{"formula": "Sc2Co3Si", "sg": "P63/mmc", "xc": "rev-vdW-DF2", "density of states within about 0.4 eV of the Fermi level [states/eV per atom]": 0.973}
{"formula": "Cd3HgS2Te2", "sg": "R3m", "case": "P substituting for Te (next to 1 Cd and 3 Hg), 1 in 8", "xc": "hybrid DFT (HSE06)", "remark": "doubtful", "net spin moment of the cell [μB]": 0.000, "largest spin moment on one atom [μB]": 0.000}
{"formula": "Zn₈CS₇", "sg": "Cm, monoclinic", "case": "closely spaced impurity pair", "xc": "DFT (r2SCAN)", "shortest distance between the two C atoms [Å]": 3.317}
{"formula": "Al₄SrBa", "sg": "F4̄3m, cubic", "case": "Sr-site La, site fraction 1/4", "xc": "DFT (r2SCAN)", "substitution energy [eV]": -0.8}
{"formula": "Mn₂TiS₆", "sg": "C2/m, monoclinic", "xc": "rVV10", "volume [Å³ per atom]": 19}
{"formula": "CuHfSi₂(100)", "sg": "P4/nmm, tetragonal", "case": "t_film = 5.5 Å", "xc": "DFT-LDA", "remark": "doubtful: it includes the strain energy of another functional's geometry", "surface energy [J/m²]": 2.3}
{"formula": "Cr₃W₂ZrN₆", "sg": "P312, trigonal", "xc": "DFT-LDA", "remark": "doubtful: it includes the strain energy of another functional's geometry", "formation energy [eV per atom]": -1.1}
{"formula": "HgCuAgGeSe₄", "sg": "I4̄, tetragonal", "case": "Hg-site In, site fraction 1/4", "xc": "MACE-MPA-0 (machine-learned potential)", "substitution energy [eV]": -0.5}
{"formula": "Sn₇GaAg₂Au₂", "sg": "P1, triclinic", "case": "intermediate pair", "xc": "rev-vdW-DF2", "remark": "doubtful: it includes the strain energy of another functional's geometry", "interaction energy of the pair (negative for attraction) [eV]": -0.031}
{"formula": "MoWTi₂Se₈", "sg": "Imm2, orthorhombic", "case": "Se-site Cl (site 3 of 4), site fraction 1/16", "xc": "r²SCAN+D3(BJ)", "density of states within about 0.4 eV of the Fermi level [states/eV per atom]": 0.344}
{"formula": "PtHfSe₂Te₂", "sg": "P3̄m1, trigonal", "case": "Te-site S, site fraction 1/8", "xc": "HSEsol", "density of states within about 0.4 eV of the Fermi level [states/eV per atom]": 0.099}
{"formula": "CuLaO₃(110)", "sg": "Pbcm, orthorhombic", "case": "t_film = 7.6 Å", "xc": "vdW-DF-C09", "electron affinity [eV]": 3.8}
{"formula": "Al₂Mg", "sg": "Fddd, orthorhombic", "xc": "DFT (r2SCAN)", "lattice constant a [Å]": 5.865, "lattice constant b [Å]": 5.882, "lattice constant c [Å]": 24.82}
{"formula": "RhNb₈", "sg": "I4/mmm, tetragonal", "case": "neutral C interstitial defect, 27-atom simulation cell", "xc": "hybrid DFT (HSE06)", "density of states within about 0.4 eV of the Fermi level [states/eV per atom]": 0.662}
{"formula": "BiAu₂Mg", "sg": "P4/mmm, tetragonal", "xc": "HSE12s", "calculated band gap [eV]": 0.0}
{"formula": "Co₇Ti₅(101̄0)", "sg": "P3̄m1, trigonal", "case": "t_film = 12.4 Å", "xc": "MEAM (force field)", "surface energy [J/m²]": 2.7}